formula & symmetry & system & method & remark & result \\
\hline
hydroxylated m-HfO$_{2}$($\bar{1}$11) slab with 2.3 singly coordinated and 2.3 bridge-bonded OH groups per nm² of surface & - & C atom (bonded to 2 C and F) of intact adsorbed hexafluorobutadiene, adsorbed at a surface density of 0.76 × 10¹⁴ per cm² & r2SCAN ΔSCF on r2SCAN+rVV10 geometries & not checked against measurements; a bond of the surface opens & core-level C 1s binding-energy shift (relative to C bonded to 2 C and F in gaseous C4F6) -1.92 eV; initial-state part of the C 1s shift (relative to C bonded to 2 C and F in gaseous C4F6) -0.60 eV; final-state (screening) part of the C 1s shift (relative to C bonded to 2 C and F in gaseous C4F6) -1.32 eV \\
clean α-Al$_{2}$O$_{3}$(0001) & - & C atom (bonded to 3 H and C) of intact adsorbed Pt(MeCp)Me3, adsorbed at a surface density of 0.73 × 10¹⁴ per cm² & PBEsol ΔSCF on r2SCAN+rVV10 geometries & not checked against measurements & core-level C 1s binding-energy shift (relative to C bonded to 3 H and C in gaseous Pt(MeCp)Me3) -0.71 eV \\
bare Si(100), with buckled dimers (p(2×2)) & - & C atom (in C3H9Si; bonded to 3 H and Si; one of 3 alike) of the adsorbed product of the step SiMe3Cl → SiMe3* + Cl*, coverage 0.85 per nm² & HSE06 ΔSCF on r2SCAN+rVV10 geometries & not checked against measurements; the product may have lower forms & core-level C 1s binding-energy shift (relative to C bonded to 3 H and Si in gaseous SiMe3Cl) -1.16 eV \\
hydroxylated α-cristobalite SiO$_{2}$(101) (single silanols, 4.9 OH/nm²) & - & C atom (in C12H34N4Zr; bonded to 3 H and C; C-C 1.53 Å; one of 3 alike) of reacted Zr(NEtMe)4 (turned into C12H34N4Zr (with H2 from the slab, on O)), adsorbed at a surface density of 0.61 × 10¹⁴ per cm² & r2SCAN ΔSCF on r2SCAN+rVV10 geometries & not checked against measurements; other products may be lower & core-level C 1s binding-energy shift (relative to C bonded to 3 H and C in gaseous Zr(NEtMe)4) 0.99 eV; initial-state part of the C 1s shift (relative to C bonded to 3 H and C in gaseous Zr(NEtMe)4) 1.52 eV; final-state (screening) part of the C 1s shift (relative to C bonded to 3 H and C in gaseous Zr(NEtMe)4) -0.53 eV \\
clean W(110) surface & - & C atom (bonded to 2 H, O and C) of intact adsorbed BuOH, adsorbed at a surface density of 0.88 × 10¹⁴ per cm² & RPBE ΔSCF on r2SCAN+rVV10 geometries & not checked against measurements & core-level C 1s binding-energy shift (relative to C bonded to 2 H, O and C in gaseous BuOH, after adding the adsorbate-free surface's work function) -0.68 eV \\
4H-SiC & P63mc & interstitial N, 4H polytype, charge -1, atom: C with 1 N at 1.43 Å and 3 Si at 1.84 Å, 1.4 Å from the defect & PBEsol ΔSCF on r2SCAN geometries & such values missed their lab check & core-level C 1s binding-energy shift (relative to the same site in the perfect crystal) -0.22 eV; core-level C 1s binding-energy shift (relative to the mean over C's sites in the perfect crystal) -0.19 eV \\
bare Ru(0001) & - & C atom (bonded to H and 2 C; one of 3 alike) of intact adsorbed benzene, coverage 0.99 per nm² & r2SCAN ΔSCF on r2SCAN+rVV10 geometries & not checked against measurements & core-level C 1s binding-energy shift (relative to C bonded to H and 2 C in gaseous C6H6, after adding the adsorbate-free surface's work function) -0.75 eV; initial-state part of the C 1s shift (relative to C bonded to H and 2 C in gaseous C6H6, after adding the adsorbate-free surface's work function) 2.39 eV; final-state (screening) part of the C 1s shift (relative to C bonded to H and 2 C in gaseous C6H6, after adding the adsorbate-free surface's work function) -3.14 eV \\
bare Mo(110) & - & C atom (bonded to 3 H and N; 2.8 Å above the adsorbate-free surface's top heavy atom; one of 4 alike) of intact adsorbed Sn(NMe2)4, coverage 0.89 per nm² & PBEsol ΔSCF on r2SCAN+rVV10 geometries & not checked against measurements; at best metastable, as a reacted form is lower & core-level C 1s binding-energy shift (relative to C bonded to 3 H and N in gaseous Sn(NMe2)4, after adding the adsorbate-free surface's work function) -0.98 eV \\
bare, unpassivated (110) GaAs & - & C atom (in C2H6N; bonded to 3 H and N; one of 2 alike) of the adsorbed product of the step SiMe3(NMe2) → SiMe3* + NMe2*, adsorbed at a surface density of 0.74 × 10¹⁴ per cm² & r2SCAN ΔSCF on r2SCAN+rVV10 geometries & not checked against measurements; the product may have lower forms & core-level C 1s binding-energy shift (relative to C bonded to 3 H and N in gaseous SiMe3(NMe2)) -1.43 eV; initial-state part of the C 1s shift (relative to C bonded to 3 H and N in gaseous SiMe3(NMe2)) 0.26 eV; final-state (screening) part of the C 1s shift (relative to C bonded to 3 H and N in gaseous SiMe3(NMe2)) -1.69 eV \\
pristine wurtzite ZnO(10$\bar{1}$0) & - & C atom (in C9H24HfN3; bonded to 3 H and C; one of 3 alike) of the adsorbed product of the step Hf(NEtMe)4 → Hf(NEtMe)3* + NEtMe*, adsorbed at a surface density of 0.75 × 10¹⁴ per cm² & HSE06 ΔSCF on r2SCAN+rVV10 geometries & not checked against measurements; the product may have lower forms & core-level C 1s binding-energy shift (relative to C bonded to 3 H and C in gaseous Hf(NEtMe)4) -0.02 eV \\
β-Si3N4(0001) with 6.0 OH and 6.0 NH per nm² & - & C atom (in C8H25HfN4; bonded to 3 H and N; C-N 1.48 Å; one of 2 alike) of reacted Hf(NMe2)4 (turned into C8H25HfN4 (with H from the slab, on O)), coverage 0.67 per nm² & r2SCAN ΔSCF on r2SCAN+rVV10 geometries & not checked against measurements; the surface is metastable, as it has a lower form; other products may be lower & core-level C 1s binding-energy shift (relative to C bonded to 3 H and N in gaseous Hf(NMe2)4) 0.58 eV; initial-state part of the C 1s shift (relative to C bonded to 3 H and N in gaseous Hf(NMe2)4) 1.38 eV; final-state (screening) part of the C 1s shift (relative to C bonded to 3 H and N in gaseous Hf(NMe2)4) -0.80 eV \\
Si$_{0.5}$Ge$_{0.5}$(100)-(2×1) with the dangling bond of every dimer atom saturated by one H & - & C atom (in C4H9O; bonded to 2 H, O and C) of reacted butanal (turned into C4H9O (with H from the slab, on Si)), adsorbed at a surface density of 0.82 × 10¹⁴ per cm² & r2SCAN ΔSCF on r2SCAN+rVV10 geometries & not checked against measurements; one random arrangement of the alloy; other products may be lower & core-level C 1s binding-energy shift (relative to C bonded to H, O and C in gaseous butanal) -2.92 eV; initial-state part of the C 1s shift (relative to C bonded to H, O and C in gaseous butanal) -0.74 eV; final-state (screening) part of the C 1s shift (relative to C bonded to H, O and C in gaseous butanal) -2.18 eV \\
clean Al(111) surface & - & C atom (in CF; bonded to F, and to 3 Al of the surface) of reacted CF2 (split into CF (on Al) and F (on Al)), adsorbed at a surface density of 0.91 × 10¹⁴ per cm² & PBEsol ΔSCF on r2SCAN+rVV10 geometries & not checked against measurements; other products may be lower & core-level C 1s binding-energy shift (relative to C bonded to 2 F in gaseous CF2, after adding the adsorbate-free surface's work function) -10.09 eV \\
Si-terminated bare CoSi$_{2}$(111) surface (outermost trilayer Si-Co-Si) & - & C atom (bonded to 3 H and C; C-C 1.48 Å) of intact adsorbed acetylacetone (enol), adsorbed at a surface density of 0.91 × 10¹⁴ per cm² & PBEsol ΔSCF on r2SCAN+rVV10 geometries & not checked against measurements & core-level C 1s binding-energy shift (relative to C bonded to 3 H and C in gaseous Hacac, 1.49 Å from its heavy neighbour, after adding the adsorbate-free surface's work function) -0.86 eV \\
clean monoclinic ZrO$_{2}$($\bar{1}$11) slab & - & C atom (bonded to 3 H and C; one of 4 alike) of intact adsorbed Hf(NEtMe)4, adsorbed at a surface density of 0.75 × 10¹⁴ per cm² & r2SCAN ΔSCF on r2SCAN+rVV10 geometries & not checked against measurements & core-level C 1s binding-energy shift (relative to C bonded to 3 H and C in gaseous Hf(NEtMe)4) -0.34 eV; initial-state part of the C 1s shift (relative to C bonded to 3 H and C in gaseous Hf(NEtMe)4) 0.51 eV; final-state (screening) part of the C 1s shift (relative to C bonded to 3 H and C in gaseous Hf(NEtMe)4) -0.85 eV \\
bare, unpassivated (100) TiN & - & C atom (bonded to 2 H, C and S) of intact adsorbed BuSH, adsorbed at a surface density of 0.86 × 10¹⁴ per cm² & r2SCAN ΔSCF on r2SCAN+rVV10 geometries & not checked against measurements; the hole is probably overscreened in this small cell & core-level C 1s binding-energy shift (relative to C bonded to 2 H, C and S in gaseous BuSH, after adding the adsorbate-free surface's work function) -2.07 eV; final-state (screening) part of the C 1s shift (relative to C bonded to 2 H, C and S in gaseous BuSH, after adding the adsorbate-free surface's work function) -2.58 eV \\
bare, unpassivated (110) NiAl & - & C atom (bonded to N and 3 C) of intact adsorbed tBuNH2, adsorbed at a surface density of 1.08 × 10¹⁴ per cm² & r2SCAN ΔSCF on r2SCAN+rVV10 geometries & not checked against measurements; the hole is probably overscreened in this small cell & core-level C 1s binding-energy shift (relative to C bonded to N and 3 C in gaseous tBuNH2, after adding the adsorbate-free surface's work function) 0.06 eV; final-state (screening) part of the C 1s shift (relative to C bonded to N and 3 C in gaseous tBuNH2, after adding the adsorbate-free surface's work function) -1.80 eV \\
bare, unpassivated (110) RuAl & - & C atom (in C3H9OSi; bonded to 3 H and Si; one of 3 alike) of reacted SiMe3(OMe) (split into C3H9OSi (on Al and Ru) and CH3 (on Al and Ru)), adsorbed at a surface density of 1.00 × 10¹⁴ per cm² & r2SCAN ΔSCF on r2SCAN+rVV10 geometries & not checked against measurements; other products may be lower; the hole is probably overscreened in this small cell & core-level C 1s binding-energy shift (relative to C bonded to 3 H and Si in gaseous SiMe3(OMe), after adding the adsorbate-free surface's work function) -0.81 eV; final-state (screening) part of the C 1s shift (relative to C bonded to 3 H and Si in gaseous SiMe3(OMe), after adding the adsorbate-free surface's work function) -1.77 eV \\
clean Rh(111) surface & - & C atom (bonded to 3 H and Al, and to Rh of the surface) of intact adsorbed AlMe2(OiPr), adsorbed at a surface density of 1.01 × 10¹⁴ per cm² & RPBE ΔSCF on r2SCAN+rVV10 geometries & not checked against measurements; partly dissociated, with a bond stretched by over 18%; at best metastable, as a reacted form is lower & core-level C 1s binding-energy shift (relative to C bonded to 3 H and Al in gaseous AlMe2(OiPr), after adding the adsorbate-free surface's work function) -0.97 eV \\
diamond-cubic Ge & Fd-3m & C on Ge's site next to interstitial H, at the measured lattice, charge -1, atom: C with 1 H at 1.10 Å and 3 Ge at 2.05 Å, part of the defect & PBEsol ΔSCF on r2SCAN geometries & such values missed their lab check; one k-point can split like atoms by about 0.3 eV; less sure, as charge may have moved towards the hole & core-level C 1s binding-energy shift (relative to C on Ge's site at charge 0) -0.72 eV \\